Simulation summary

| crystal | system | method | remark | indium-115 quadrupolar coupling C_Q [MHz] |
|---|---|---|---|---|
| amorphous InGaZnO4 (cooled at 270 K/ps) | In atom (bonded to 5 O; 3.04 Å from the defect) at an O vacancy (charge 0; the missing O was bonded to 1 In, 1 Ga and 1 Zn; nearest metals Ga at 1.6 Å, In at 2.4 Å, Zn at 2.5 Å, Zn at 2.8 Å and In at 3.0 Å) | HSE06 on r2SCAN geometries | such values missed their lab check, which had only other elements; a learned potential made the glass; it may ionize in a larger cell | -206 |